Computed values

crystal & case & functional & remark & O 1s core-level binding energy shift relative to the O average in the defect-free film [eV] \\
\hline
amorphous InGaZnO$_{4}$ cooled from the melt at 270 K/ps & O atom (of a hydroxyl; neighbours Ga at 1.87 Å (which has 4 O), Zn at 2.09 Å (5 O), Ga at 2.29 Å (5 O); H at 0.980 Å; 0.98 Å from the defect) at interstitial H (charge -1; as a hydroxyl; nearest metals Ga at 2.3 Å, Ga at 2.3 Å, Zn at 2.4 Å, Zn at 2.5 Å and In at 3.2 Å) & r2SCAN ΔSCF & a learned potential made the glass; metals trap two of the electrons, and in HSE06 such forms are almost never as stable as charge +1; includes a lasting rearrangement of the glass; without the cell's charged background, about 0.2 eV higher per unit of positive charge & 1.67 \\